First-principles data

[r²SCAN] amorphous oxide with a metal composition of In:Ga:Zn = 10:1:1, O atom (bonded to 4 In; 3.51 Å from the defect) at interstitial H (charge -1; as a hydroxyl; nearest metals In at 2.5 Å, In at 2.6 Å, In at 2.7 Å, In at 2.7 Å and In at 3.0 Å) (remark: such values missed their lab check; a learned potential made the glass; it may ionize in a larger cell; metals trap two of the electrons, and in HSE06 such forms are almost never as stable as charge +1; includes a lasting rearrangement of the glass): ¹⁷O quadrupole coupling constant (C_Q) = -3.05 MHz, electric-field-gradient (EFG) asymmetry η = 0.34
[r²SCAN] ZB GaAs, vacant gallium site adjacent to a substitutional tin impurity at the gallium site, lowest-energy configuration for each charge state: relaxation volume ΔV_rel of the 0 charge state = -3.3 Å3, (dE_f/dε_∥)_min over orientations, (001) biaxial strain, tension positive, q = 0 = 8 meV/%, biaxial strain coefficient of the defect formation energy ((001) plane, tensile positive), highest value over all orientations, charge state 0 = 35 meV/%, strain sensitivity of the defect formation energy under [110] uniaxial tensile stress, signed minimum over orientations (q = 0) = -14 meV/%, strain derivative of the defect formation energy for uniaxial stress along [110] (tensile strain positive), charge state 0, maximum over defect orientations = 34 meV/%
[transition-state theory on RPBE//r2SCAN+rVV10] α-cristobalite SiO2(101) with 4.9 single silanols per nm², reaction O-Ti(C5H5)(NMe2)2* + O3 → O-Ti(NMe2)2(C5H5O3)* (oxidant's insertion; following O-H* + TiCp(NMe2)3 → O-Ti(C5H5)(NMe2)2* + HNMe2; the grafted Ti is bonded to one O of the surface), 1.63 nm² cell (remark: not checked against measurements; a higher saddle may lie on the way; an electron probably moves on adsorption; one determinant describes ozone poorly; the surface has already gained unpaired spins): base-10 logarithm of the rate constant (s⁻¹) at 100 °C, with the adsorbed state as the initial state = -0.2, base-10 logarithm of the rate constant (s⁻¹) at 200 °C, with the adsorbed state as the initial state = 2.3, base-10 logarithm of the rate constant (s⁻¹) at 300 °C, with the adsorbed state as the initial state = 4.0, base-10 logarithm of the rate constant (s⁻¹) at 400 °C, with the adsorbed state as the initial state = 5.2
[PBEsol] a single W adatom at an A step (with a square microfacet) of Mg(0001) (remark: the same calculation in r2SCAN+rVV10 missed its lab check on metal adatoms; the adatom is metastable, as it's lower once it enters or rearranges the surface): ΔE_ads at the bottom of the step, from the free atom (negative for exothermic adsorption) = -3.925 eV
[LAK on r2SCAN geometries] amorphous phase of InGaZnO4 (3 K/ps quench), O atom (neighbours Zn at 2.04 Å (which has 4 O), In at 2.15 Å (5 O), In at 2.18 Å (5 O), In at 2.18 Å (3 O); 2.98 Å from the defect) at an O vacancy with one H 2.5 Å away (charge 0; as H on metal; the missing O was bonded to 3 In; the metals nearest to the vacant site are In at 2.1 Å, In at 2.1 Å, In at 2.2 Å, Zn at 2.9 Å and Ga at 3.5 Å) (remark: not checked against measurements; a learned potential made the glass; it may ionize in a larger cell; this form is never the stable one in HSE06): oxygen-17 isotropic hyperfine coupling (HFC) = -73.4 MHz, smallest-magnitude ¹⁷O A-tensor principal component = -65.5 MHz, principal ¹⁷O hyperfine coupling constant of intermediate magnitude = -65.8 MHz, ¹⁷O HFC tensor principal value of greatest magnitude = -88.9 MHz
[ωB97M-V/C-PCM//B3LYP-D4] the aqueous oxidation of the Ge-Ge bond of GeH2(OH)-GeH3 (a cluster model of germanium) by H2O2 with F⁻, 3 further explicit waters, etchant at 1 mol/L, its parts already together, one-step oxidation (remark: this method missed its lab check; the change with temperature is unreliable; ωB97M-V's barriers for Ge and SiGe are far above those from measured etch rates): lg(k/s⁻¹) per bond from Eyring theory at 80 °C and c(preassociated etchant) = 1 mol/L = -6.0
[HSE06 (partly with r2SCAN force constants) + T-matrix and Boltzmann transport] monoclinic HfO2 in #14, substitutional arsenic impurity at the oxygen site, O site with CN = 3, charge q = +5, As off-site after optimization, akin to a close interstitial–vacancy pair, carrier scattering excluded, defect conc. 1E20/cm³, directional avg. (remark: the same calculation in r2SCAN missed its lab check on dopants that give free carriers; the defect's scattering is probably a little low; the host's anharmonic force constants fit less well than usual): lattice thermal conductivity at room temperature with defect scattering from force-constant changes only = 8.63 W/mK
[RPBE//rev-vdW-DF2] MoBr2* → MoBr* + Br* on the Mo/Si-terminated (110) surface of tetragonal MoSi2: activation barrier relative to the adsorbed reactant = 1.07 eV
[r2SCAN with a full core hole] amorphous oxide with a metal composition of In:Ga:Zn = 1:3:6, O atom (neighbours Ga at 1.85 Å (which has 4 O), Zn at 1.93 Å (4 O), Zn at 2.03 Å (4 O)), no defects, quench #8, broadening = 1 eV, energy calibrated to expt. ZnO peak (remark: such values missed their lab check; a learned potential made the glass): photon energy at which the O K-edge absorption cross section first reaches 0.25 Mb = 532.03 eV, O K-edge XAS intensity-weighted average energy (IWAE, 528–548 eV) = 538.48 eV, oxygen K-edge absorption peak energy (1st of 3 peaks) = 533.8 eV, E_peak (O K-edge XAS, 2nd of 3 peaks) = 536.6 eV, oxygen K-edge NEXAFS peak position (3rd peak out of 3) = 547.1 eV
[r²SCAN] a-InZnO (In:Zn = 1:2), O atom (bonded to 2 In and 2 Zn at 1.90 to 2.26 Å), non-defective cell, melt-quench realization 4 (remark: such values missed their lab check; a learned potential made the glass): ¹⁷O quadrupole coupling constant (C_Q) = 2.84 MHz, electric-field-gradient (EFG) asymmetry η = 0.34
[transition-state theory on rev-vdW-DF2//r2SCAN+rVV10] β-Si3N4(0001) surface terminated with 6.0 Cl and 6.0 NH per nm², etch step Cl2(g) → Cl (near the surface, with no covalent bond to it) + Cl (on the site's own Si), with the surface's Si-Cl parted, which frees Cl, where Cl isn't free, but shares its unpaired electron with Cl, 2.6 Å away (the first reaction of Cl2 near the Si-N back bond (to *N) of (*N)2(*NH)SiCl), surface area of 1.50 nm² per cell (remark: r2SCAN+rVV10 missed its lab check on barriers; a spin crossing wasn't calculated; another bond may react more easily; its electronic state is in doubt): log10 of the rate in s⁻¹ at which a free site reacts over the barrier with the gas at 1 Torr, 25 °C = -45.2, log10 of the rate in s⁻¹ at which a free site reacts over the barrier with the gas at 1 Torr, 250 °C = -24.6, log10 of the rate in s⁻¹ at which a free site reacts over the barrier with the gas at 1 Torr, 600 °C = -13.5, base-10 logarithm of the forward rate constant in s⁻¹ at 25 °C, with the adsorbed state as the initial state = -38.4, base-10 logarithm of the forward rate constant in s⁻¹ at 250 °C, with the adsorbed state as the initial state = -16.8
[HSE06] wurtzite AlN in P63mc, Sc on Al's site next to Ti on Al's site, charge -1, spin 1, about Cs symmetry, nucleus: Sc with 4 N at 2.05 to 2.09 Å, part of the defect, 2.85 Å from the atom with the most spin (remark: not checked against measurements): nuclear quadrupole coupling constant of ⁴⁵Sc = 8.90 MHz, EFG asymmetry (V_xx − V_yy)/V_zz = 0.53
[PW6B95-D3(BJ)//ωB97X-D3(BJ)] reactant complex of the gas-phase abstraction Ni(tmeda)Cl2 + F → Ni(CH3N(CH2)CH2CH2N(CH3)CH3)Cl2 + HF, doublet; tmeda: tetramethylethylenediamine (remark: not checked against measurements; spin-contaminated): 298 K enthalpy referenced to the isolated reactants = -199.1 kJ/mol
[r²SCAN] TiN in #225, iridium diffusion via vacancies, replacing titanium, with a titanium-site vacancy as its partner (remark: not checked against measurements): solute–vacancy binding enthalpy at 0 K (positive when the pair is bound) = 0.40 eV
[ωB97M-V/SMD//B3LYP-D4] the aqueous cleavage of the Si-Si bond of Si(OH)2-Si on an edge of a ten-atom cage cut from silicon and capped with H, as on a (100) face (a cluster model of silicon) by NH2O⁻, 3 further explicit waters, etchant at 1 mol/L, associative path (remark: this method missed its lab check): electronic energy of the entrance-channel complex relative to the separated-reactant asymptote = -99.9 kJ/mol, electronic energy ΔE of the first TS (formation of the silicon-oxygen bond) with the isolated reactants as zero = -61.5 kJ/mol, ΔE_elec of the first intermediate (adduct) vs. separated reactants = -92.9 kJ/mol, electronic energy of TS2 (Si–Si bond cleavage) relative to separated reactants = -87.9 kJ/mol, electronic energy of the post-cleavage intermediate Int2 (new ligand on the central atom) relative to the separated-reactant asymptote = -110.2 kJ/mol, ΔE(TS3, H transfer) relative to isolated reactants = -74.8 kJ/mol
[r2SCAN+rVV10] HNMe2 adsorbed on bare Ge(111), with adatoms and rest atoms (2×2), undissociated, 0.60 molecules/nm²: distortion energy of the surface on adsorption = 0.07 eV, adsorbate deformation energy = 0.03 eV, interaction energy between the deformed adsorbate and the deformed surface = -0.90 eV, nonlocal dispersion contribution to the adsorption energy = -0.19 eV
[r2SCAN+rVV10] otherwise clean AlAs(001)-c(4×4)β, reaction C(CH3)3* → H* + CH2C(CH3)2(g) (β-hydride elimination; the group's β H atom goes to a surface As atom that is two bonds from its site) at the two atoms of one dimer (As-C(CH3)3 and bare As), middle dimer in its block, cell area 1.28 nm² (remark: not checked against measurements): reaction energy ΔE_r to the isolated products = 1.32 eV, pre-desorption reaction energy (to adsorbed products) = 0.98 eV, desorption energy of the gas-phase product = 0.35 eV
[harmonic transition-state theory on rev-vdW-DF2] the reaction Si3H8* → SiH3SiH2* + SiH3* on Si-terminated C54-TiSi2(111) precovered with 4.4 CH3CH(CH3)O per nm², 1.36 nm² cell (remark: this method missed its lab check on clean surfaces' barriers; the surface itself rearranges; the layer rearranges into a higher form than its reference, and a lower one may exist; an adsorbed state may be short-lived; the layer has a lower arrangement that the search missed; the saddle has no imaginary mode on a rigid slab; counts from the reactant's rearranged layer; the top may be too high, as its layer is in a higher form than the reactant's; the search may have missed a lower arrangement of the layer): log10 k_b (s⁻¹ per site, unit coverages) at 300 °C = 1.0
[r²SCAN] α-Al2O3 in #167, vacant aluminum site adjacent to a substitutional germanium impurity at the aluminum site, lowest-energy configuration for each charge state (remark: not checked against measurements): double acceptor level (-/2-) above E_v = 0.94 eV, pressure coefficient of the (-1/-2) transition level relative to the valence band maximum = 7 meV/GPa, pressure derivative of the (-1/-2) level depth below the conduction-band minimum = 42 meV/GPa
[PBEsol on rescaled r2SCAN geometries] one additional Ar atom incorporated in an amorphous Ti35Al15N50 matrix, averaged over structural models, ZPE neglected (remark: not checked against measurements; a cell of the glass isn't fully settled; the settled glass's own saddles weren't calculated, which makes the barrier unsure; an unconverged hop may be higher; for H in metallic glasses such barriers are mostly above the measured ones; a learned potential made the glass): activation energy for permeation per atom, referenced to gaseous Ar = 6.89 eV
[r2SCAN+rVV10 + harmonic transition-state theory on rescaled rev-vdW-DF2 geometries and vibrations] outward diffusion of S at the Ti(0001) surface, 1.9 S atoms/nm², from its most stable site up to 2.15 Å deep to that on the surface (remark: not checked against measurements; magnetic, but relaxed without spin; a whole plane shifted sideways, so it may depend on the slab's size; rough, as the saddle is mainly a motion of other atoms): log10 k (k in s⁻¹) at 200 °C = 10.5, log10 k (k in s⁻¹) at 300 °C = 10.9, log10 k (k in s⁻¹) at 400 °C = 11.2
[r²SCAN] Sn at the (11-23)[1-100] symmetric tilt grain boundary of hcp Ru, Γ = 1/0.83 atoms/nm² (remark: this method missed its lab check): lowest segregation energy, referenced to a substitutional site in bulk Ru (negative values favour segregation) = -1.34 eV
[r2SCAN ΔSCF on r2SCAN+rVV10 geometries] bare Cu2O(111), O atom (bonded to C, and to Cu of the surface; accepting an H bond from O) of intact adsorbed acetylacetone (enol), coverage 0.81 per nm² (remark: its lab check passed, but had no case like this; another termination may be more stable; the surface is metastable, as it has a lower form; includes a rearrangement of the slab): O 1s CLS in the initial-state approximation, relative to the substrate peak = 0.51 eV
[PBEsol on r2SCAN geometries] fluorinated bixbyite In2O3(111) (3.4 bridging F nm⁻²), recoil ejection of F from the surface, kick 25° from the outward normal at a random open azimuth to the outermost F, which has 2 F-In bonds to the surface, 1.78 nm² cell at 0 K (remark: not checked against measurements): E_removal (neutral F to infinite separation, unrelaxed) = 5.03 eV
[rev-vdW-DF2] Ir(Me-amd)(CO)2 adsorbed on Ir(111) precovered with 6.2 CH3 per nm², 1.61 nm² cell, Me-amd: N,N'-dimethylacetamidinate (remark: a rough estimate, and no saddle): barrier to passage of the molecule through the surface layer, measured from the gas phase = 0.40 eV
[r2SCAN+rVV10] ZnO:Na,In (4.17 and 4.17 cat%, respectively), layered hexagonal structure with the layers fixed flat, fully relaxed Zn44Na2In2O48 supercell, one special quasi-random structure: effective coordination of O atoms = 4.4, mean O bond length = 2.035 Å
[ωB97X-D3(BJ)] the product complex of the gas-phase protolysis MoHCp(CO)3 + CH3OH → MoH(CH3O)(CO)3 + CpH, singlet: relative entropy at 298 K and 1 bar (vs. separated reactants) = -166.8 J/(mol K), sum of Hirshfeld charges on the atoms of the first reactant = 0.30 e
[PBEsol on r2SCAN geometries] MoN in Pnma, Ir on Mo's site (remark: not checked against measurements; the perfect host can distort, which makes this less sure): dissolution energy of Ir with elemental bulk Ir and Mo as reference states = 3.30 eV
[PW6B95-D3(BJ)//ωB97X-D3(BJ)] the gas-phase protolysis Ru(C2H5)Cp(CO)2 + CH3CH2OH → Ru(CH3CH2O)(C2H5)(CO)2 + CpH (remark: the same calculation in ωB97M-V missed its lab check on activation energies; the saddle lies below the separated products): singlet TS enthalpy relative to isolated reactants (T = 298 K) = 123.6 kJ/mol
[transition-state theory on PBEsol with r2SCAN+rVV10's prefactor] a single In adatom on Pt(100) (remark: the same calculation in r2SCAN+rVV10 missed its lab check on barriers): hopping rate per path in the easiest direction at 25 °C = 14 s⁻¹, hopping rate per path in the easiest direction at 100 °C = 2800 s⁻¹, hopping rate per path in the easiest direction at 250 °C = 1.2e+06 s⁻¹, hopping rate per path in the easiest direction at 400 °C = 3.5e+07 s⁻¹
[harmonic transition-state theory on RPBE//rev-vdW-DF2] the reaction Co(CO)4* → Co(CO)3* + CO* on Si-terminated CoSi2(111) precovered with 5.4 I per nm², 1.12 nm² cell (remark: the barrier may be too high, as the path starts above the reactants' lowest state; may be too fast, as any rise to the separated fragments isn't counted; the reactant is unbound in this method, so this means little): log₁₀ of the forward rate constant k_f (s⁻¹) at 200 °C = 5.7, log₁₀ of the forward rate constant k_f (s⁻¹) at 300 °C = 6.8, log₁₀ of the forward rate constant k_f (s⁻¹) at 400 °C = 7.6
[LDA] polar orthorhombic (Pca21) HfO2 with La on 6.25% of the cation sites and V on 6.25% of the cation sites, fully relaxed Hf28La2V2O64 supercell, one special quasi-random structure (remark: linear only in small fields): mean static relative permittivity at constant strain = 28.5, static dielectric tensor component ε_11 at fixed strain, with 1 along the long axis a = 25.8, ε_22^S (static) = 28.3, κ along the polar axis c (static, fixed strain) = 31.2